DFT results

defect chalcopyrite ZnIn$_{2}$Te$_{4}$ was studied in HSE06, of the electrons alone, at long wavelengths, where its refractive index anisotropy (Δn) equals 0.004 and its optical index n equals 2.826.
Li$_{4}$TaNb$_{3}$O$_{12}$ (lithium tantalum niobium oxide) [R3] was studied in HSE06, where its volume equals 10.5 Å³/atom.